Simulation summary

r2SCAN predicts that NiAs-type ScTe (uniaxially strained by -2% along [11̄00]) has a lattice parameter c of 6.990 angstrom, a crystallographic density Dx of 5.638 g cm⁻³, a mean NN distance of 2.934 angstrom, a minimum first-shell distance around Sc of 2.934 angstrom, a distance from Sc to its farthest first-shell neighbor of 2.946 angstrom and an average lateral strain of 0.550 %. When unstrained ScTe (NiAs type, P63/mmc) is measured, a = 4.13, c = 6.749 Å. When unstrained ScTe (hexagonal, P63/mmc) is measured, the density is 5.65 g/cm³ (298 K).
r2SCAN predicts that K₂Li₂SnTe₄ (Fmm2, orthorhombic) (biaxial ε∥ = +2.4%, (001) plane) has an E(ε) − E(0) of 4.712 meV per atom and a mean in-plane stress σ∥ (positive = tensile) of 0.934 GPa.
HSE06 predicts that SrSn₃O₄ (P6̄2c, hexagonal) has a calculated band gap of 2.39 eV.
SevenNet-l3i5 (machine-learned potential) gives Y₅Ta₂O₁₂ (C2/m, monoclinic) a V/N of 13.8 Å^3/atom.
TM gives Cu₂AgVTe₄ (P4̄2m, tetragonal) a V/N of 26.1 Å^3/atom.
SOGGA11 predicts that SrMgZn2Ga (Imm2) has an E_f of -0.32 eV atom⁻¹.
HSE06 gives MgZnSn₂P₃Sb (P1, triclinic) an E_f of -0.25 eV atom⁻¹.
r2SCAN gives WRuCoNi (Pmmm) (+1% biaxial strain in the (001) plane) a lattice parameter a of 3.672 angstrom, a length of lattice vector b of 3.718 angstrom, a lattice parameter c of 3.696 angstrom, a crystallographic density Dx of 13.24 g cm⁻³, a mean NN distance of 2.605 angstrom and a minimum first-shell distance around Ni of 2.605 angstrom.
rVV10 gives Cd3SSe2 (Cc) (remark: doubtful: it includes the strain energy of another functional's geometry) an E_f of -0.60 eV atom⁻¹.
LDA+U predicts that Cu₂SnSiO₆ (Pmm2, orthorhombic) (with the lattice vectors of Cu₂SnGeO₆) has a net magnetic moment μ of 0.20 μB per atom.
BEEF-vdW gives NiPtAg₂O₄ (P2/m, monoclinic) (uniaxially strained by -1.5% along [010]) (remark: without LO-TO splitting) a highest-frequency Γ mode without LO–TO splitting of 598 cm-1.
r2SCAN gives K₃ZnF₆ (P1̄, triclinic) (biaxial ε∥ = +1.5%, (001) plane) (remark: without LO-TO splitting) a highest-frequency Γ mode without LO–TO splitting of 453 cm-1.